When the gas-phase dissociative ionization e⁻ + ZnHI → ZnI⁺ + H + 2 e⁻ is calculated with CCSD(T)//ωB97X-D3(BJ) (remark: not checked against measurements), the thermochemical onset at 0 K is 11.52 eV.

When the gas-phase dissociative electron attachment e⁻ + WO(OMe) → W(OMe)⁻ + O is calculated with ωB97M-V//ωB97X-D3(BJ) (remark: not checked against measurements), the thermochemical onset at 0 K is 6.73 eV.

We ran B2GP-PLYP-D3(BJ)//ωB97X-D3(BJ) on the gas-phase electron-impact ion-pair formation C₅F₁₀O + e⁻ → CF₃C(O)C(CF₃)₂⁺ (weakly bound complex) + F⁻ + e⁻ (parent molecule: perfluoro(3-methyl-2-butanone)) (remark: not checked against measurements) and found that its thermochemical onset at 0 K is 8.61 eV.

We ran PBE0-D3(BJ)//ωB97X-D3(BJ) on the gas-phase dissociative ionization e⁻ + FeCpCl(CO) → FeCl(CO)⁺ + Cp + 2 e⁻ (remark: not checked against measurements; a ground state's spin is unsure) and found that its thermochemical onset at 0 K is 10.58 eV.